Computed values

According to r²SCAN, orthorhombic Tb2Te3 (terbium(III) telluride) [Fddd] has a bulk modulus of 34 GPa.